DFT results

crystal; symmetry; case; functional; remark; result; experiment
ordered GeSe₀.₅Te₀.₅; Cm; Bi_Te, biaxial ε∥ = -1% in (010) ∥ {11-20}_hex of the parent lattice, 25% Bi-doped; DFT-r2SCAN; -; calculated energy gap between occupied and unoccupied states 0.000 eV; -
(001)-oriented SrPtSi surface; P2₁3; film 12.9 angstroms in thickness; DFT-PBEsol; -; vacuum work function 3.42 eV; -
Ni₂Cu₃; -; (001)-oriented slab, ~12 Å thick ({110} of the parent cubic lattice), outermost Cu replaced by Ag; vdW-DF-C09; doubtful; density of states within about 0.2 eV of the Fermi energy 0.845 states/eV per atom; -
cubic perovskite RbCdF3; -; K substituting for Rb, 1 in 8; DFT-PBE; doubtful; energy of substitution 0.09 eV; -
(010)-oriented InGa₂P₃ surface; Imm2; film 11.8 angstroms in thickness; optB88-vdW; doubtful: it includes the strain energy of another functional's geometry; surface energy per unit area 0.89 J/m2; -
WTiSe₂Te₂; P6̄m2; neutral Fᵢ, cell size N_atoms = 24; rev-vdW-DF2; -; maximum change in position of a host atom 0.259 Å; -
ordered W₀.₅Mo₀.₅O₃; Pm; -; DFT-PBEsol; doubtful; hole effective mass (harmonic mean over directions) 1.733 mₑ; -
Sc2GaAlS6; R3; neutral Sc vacancy (site 2 of 2), 30-atom cell; DFT-PBEsol; -; "avg. 1NN radial relaxation around the defect (+ outward, − inward) -0.048 Å; maximum change in position of a host atom 0.253 Å"; -
(100)-oriented beta-Hg surface; I4/mmm; film 13.3 angstroms in thickness; PET-OMAD-S (machine-learned potential); doubtful; surface energy per unit area 0.36 J/m2; -
ordered Sn₀.₂Si₀.₈C; I4̄m2; P_C (site 1 of 3), substituted fraction x = 1/25; PBE+D3; doubtful: it includes the strain energy of another functional's geometry; energy of substitution 1.36 eV; -
KNaSe; F4̄3m; -; DFT-PBE; -; "calculated widest DOS gap near the Fermi level EF 2.014 eV; calculated energy gap between occupied and unoccupied states 2.014 eV"; -
rock-salt RbBr; -; neutral Hᵢ, supercell of 32 atoms, under bromine-rich conditions; PW91; doubtful: it includes the strain energy of another functional's geometry; energy of formation 2.27 eV; -
(110)-oriented ordered Mg₀.₅Zn₀.₅Se surface; P4/mmm; film 10.9 angstroms in thickness; DFT-PBEsol; doubtful: the k-mesh, or the interpolation on it, may be too coarse; vacuum work function 5.19 eV; -
ScCdGaC₂; P4̄m2; -; DFT-PBEsol; -; V/N 15.2 Å³/atom; -
Si4GeC3; P-43m; Sn substituting for Si, 1 in 16; PBEsol+D3(BJ); doubtful; density of states within about 0.4 eV of the Fermi energy 0.113 states/eV per atom; -
Ag₂NiSn; P4/nmm; -; PET-OMat-S (machine-learned potential); -; V/N 17.1 Å³/atom; -
TaNb₂Ru₉; P4/mmm; neutral V_Ru (site 3 of 4), cell size N_atoms = 24; WC; -; density of states within about 0.4 eV of the Fermi energy 1.160 states/eV per atom; -
(001)-oriented TiGeSi surface; C2/c; film 6.5 angstroms in thickness; revPBE; -; density of states within about 0.2 eV of the Fermi energy 0.941 states/eV per atom; -
MoWSe4; C2/m; sheet, 1 layer; DFT-PBE; -; electron affinity (EA) 3.67 eV; -
(100)-oriented alpha-cristobalite-like CO₂ surface; -; film 4.0 angstroms in thickness; DFT-PBE; -; calculated min. direct gap 4.642 eV; -
GeSi₂N₄; I4̄2d; -; DFT (LDA); doubtful: it includes the strain energy of another functional's geometry; E_f -0.98 eV/atom; -
SiC; P6̄m2; two-dimensional structure, 1-layer; r2SCAN+rVV10; -; VBM depth below vacuum 5.19 eV; SiC (phase not stated): ionisation energy = 6.5 eV (approximate value)
Mg₄AsBr₄Cl; P6̄; -; DFT-r2SCAN; -; CBM effective mass 0.28 mₑ; -
ordered Si₁.₅Ge₁.₅N₄; C2; -; PBE+D3(BJ); doubtful; hole effective mass (harmonic mean over directions) 1.390 mₑ; -